Calculated properties

Formula & Symmetry & System & Theory & Remark & Result \\
\hline
intermetallic AgAuCu$_{2}$In$_{8}$ & I4/mmm & - & DFT-r2SCAN & - & incompressibility 66 GPa \\
IrWO5 & Amm2 & - & DFT-PBEsol & - & incompressibility 225 GPa \\
TaMoS2Se2 & Pmc21 & sheet, 2 layers & r2SCAN+D3(BJ) & doubtful & work function φ 5.88 eV \\
calcium vanadium oxide (Ca$_{3}$V$_{2}$O$_{8}$) & C2/m & $\mathrm{Te_{Ca}}$ defect (site 2 of 2), 1 out of 12 & DFT-r2SCAN & - & calculated energy of the lowest unoccupied state relative to the highest occupied state 1.117 eV \\
VRh & P4/mmm & Nb substituting for Rh, 1 in 16 & DFT-r2SCAN & - & near-Fermi-level density of states (DOS, window half-width ≈ 0.4 eV) 0.946 states/eV per atom \\
Ba3SrIn4P4 & I4mm & - & PET-MAD-S 1.6 (machine-learned potential) & - & v$_{t}$ (polycrystal) 1.594 km/s; θ$_{D}$ from elastic constants 167.3 K \\
ScVFe2 & P4/mmm & - & DFT-r2SCAN & - & cell volume per atom 13.1 A^3/atom \\
ilmenite-type LiNbO3 & R-3 & Sn substituting for Li, 1 in 8 & DFT-PBEsol & - & M$_{tot}$ per cell 1 μB; highest spin magnetic moment among all atomic sites 0.223 μB \\